Computed values

Co$_{3}$AuSn$_{2}$ (space group P$\bar{3}$m1) by MACE-MPA-0 (machine-learned potential) => volume per atom 14.8 A^3/atom
Na2CdGeO4 (space group I-4), (100) surface, 10.3 Å film by DFT (PBEsol) => calculated electronic band gap 1.79 eV
TiGeO$_{4}$, slab model of the (100) surface, about 9 Å thick (on the ordered crystal's own axes), with Hf for the outermost Ti by r2SCAN meta-GGA => ionisation energy 6.59 eV
Hf3Mn2Ag (space group P4/mmm) by DFT (PBEsol) => enthalpy of formation -0.17 eV per atom